Simulation summary

WSi2C3 (Imm2), (010) surface, 4.8 Å film by HSE06 hybrid DFT -> work function 5.5 eV
InNa5O4 (Pmmn, no. 59), (001) surface, 10.9 Å film by PBEsol+D3(BJ) -> electron affinity 2.9 eV
Cs2PdH2 (I4/mmm) by HSE06 hybrid DFT -> lattice constant a 4.540 Å, lattice constant c 13.48 Å, density 4.473 g/cm³, mean distance to the nearest neighbour 2.293 Å, mean distance from Cs to its 5 nearest neighbours 3.208 Å
BeSe2Zn (Pmn21, no. 31), (100) surface, 9.5 Å film by HSE06 hybrid DFT -> mean distance to the nearest neighbour 2.252 Å, distance between the film's outermost nuclei 8.150 Å, shortest distance between two atoms 2.152 Å
B4DyW (Pbam, no. 55), (010) surface, 5.8 Å film by DFT (PBEsol) -> surface energy 2.8 J/m2
Cl2MnO2Sn2 (C2/m, no. 12), nanosheet, 1 layer by r²SCAN+rVV10 (remark: not the ground state) -> largest spin moment on one atom 4.297 μB
AuCu8 (I4/mmm, no. 139), (110) surface, 10.9 Å film by PET-OMAD-S (machine-learned potential) -> surface energy 1.9 J/m2
PtS2Se2Sn (Cm, no. 8) by r²SCAN+D3(BJ) -> mean electron mass 0.39 m_e
Co3N (P6322, no. 182), arsenic-on-nitrogen substitution, 1 in 6 by r2SCAN meta-GGA -> substitution energy 1.5 eV
C4HfW3 (C2/m, no. 12) by r2SCAN meta-GGA -> shortest distance between two atoms 2.126 Å
cinnabar-type HgSe (P3221, no. 154), bismuth-on-selenium substitution, 1 in 12 by r2SCAN meta-GGA -> net spin moment of the cell 0.999 μB, largest spin moment on one atom 0.409 μB
PdIn (Pm-3m), Y substituting for In, 1 in 16 by HSE06 hybrid DFT -> density of states within about 0.4 eV of the Fermi level 0.282 states/eV per atom
BiK3O4 (P-1, no. 2), (100) surface, 12.1 Å film by DFT (PBEsol) -> mean distance to the nearest neighbour 2.260 Å, distance between the film's outermost nuclei 10.98 Å, shortest distance between two atoms 2.017 Å
Si27PC4 (P1), far pair by r2SCAN meta-GGA (remark: doubtful: the cells may differ in a second way, such as a distortion that only some of them made, so their differences needn't come from the stated change) -> density of states within about 0.4 eV of the Fermi level 0.061 states/eV per atom, interaction energy of the pair (negative for attraction) 0.284 eV
Hf2Zr7 (P-62m, no. 189), (10-10) surface, 14.9 Å film by r2SCAN meta-GGA -> mean distance to the nearest neighbour 2.994 Å, distance between the film's outermost nuclei 12.55 Å, shortest distance between two atoms 2.925 Å
InMnNi6 (P4/mmm, no. 123) by PBEsol+DMFT -> largest lasting moment of a d shell in the paramagnet 3.412 μB, largest instantaneous moment of a d shell 3.606 μB
D019 Ir3Mo by PET-OMAD-S (machine-learned potential) -> energy of formation -0.3 eV/atom
ordered AgTe1.5S0.5 (Cc, no. 9) by DFT (PBEsol) -> shear modulus (Hill average) 18.89 GPa, Young's modulus (Hill average) 50.71 GPa, transverse speed of sound in a polycrystal 1.607 km/s, elastic Debye temperature 186.7 K
SnPbGe6Se6Te2 (Pm) by HSE06 hybrid DFT -> calculated band gap 0.4 eV
As2W (C2/m, no. 12), nitrogen-on-arsenic substitution (6-fold site), 1 in 24 by HSE06 hybrid DFT -> density of states within about 0.4 eV of the Fermi level 0.292 states/eV per atom
AuCu3Ir2Ni10 (Pmmm, no. 47) by SevenNet-l3i5 (machine-learned potential) -> shear modulus (Hill average) 67.83 GPa, Young's modulus (Hill average) 182.6 GPa, highest zone-centre vibration of the computed cell 265.6 cm⁻¹, energy of mixing from IrNi5Cu2 and IrNi5Au2 in the Immm structure 6.597 meV/atom, Poisson's ratio (Hill average) 0.346, longitudinal speed of sound in a polycrystal 4.938 km/s
As4La5S (I4/mmm, no. 139), (110) surface, 9.1 Å film by r²SCAN+D4 -> density of states within about 0.2 eV of the Fermi level 0.281 states/eV per atom
Al5Co (P-3m1, no. 164), (11-20) surface, 8.4 Å film by optB88-vdW (remark: doubtful) -> density of states within about 0.2 eV of the Fermi level 0.576 states/eV per atom
AlNaP2Se6, nanosheet by HISS -> calculated widest gap near the Fermi level 3.612 eV, calculated gap between filled and empty levels 3.612 eV